DFT results

Formula; Space group; Case; Method; Remark; Result
NiPt3; R-3m, rhombohedral; -; HSE06; doubtful; atomic volume 14.5 A^3/atom
nickel monoaluminide (NiAl); P213, cubic; -; TPSS; -; DOS within ~0.2 eV of EF 0.351 states/eV per atom
Au2ZnSb; R3m, rhombohedral; -; r2SCAN; -; formation enthalpy -0.06 eV/atom
MgCd2F6; P-31m, trigonal; in the unit cell of MgZn2F6; HSE06; -; calculated VBM–CBM gap 6.26 eV